Crystal, System, Method, Remark, Result
interstitial H near the interface of nitrided SiO2 on 4H-SiC(11-20), "1.4 Å into the amorphous SiO2 from interface 1, bonded to 1 N at charge +1, bonded to 1 Si at charge -1", HSE06, "one site in one model; the H stays a proton, with its electrons on the stack's own atoms", "net spin polarization N↑ − N↓ in charge state 0 1 μB; length of the shortest bond formed by the H atom, with O, charge state 0 0.966 Å; intrinsic atomic orbital (IAO) partial charge of H in charge state 0 0.40 e; largest local magnetic moment by Hirshfeld analysis, on Si, charge state 0 0.56 μB"
"O-for-As substituted dangling-bond site (one As, one Ga and one In back-bond) near the interface of Al2O3 on the As-terminated In0.5Ga0.5As(001) surface", "1.3 Å inside In0.5Ga0.5As from interface 2, where its bottom As-terminated (001) surface meets Al2O3", HSE06, one site in one model; the defect moves or rebonds away from this site, "net spin polarization N↑ − N↓ in charge state -1 1 μB; length of the shortest bond formed by the O atom, with Ga, charge state -1 1.765 Å; intrinsic atomic orbital (IAO) partial charge of O in charge state -1 -0.82 e; largest local magnetic moment by Hirshfeld analysis, on As, charge state -1 0.73 μB"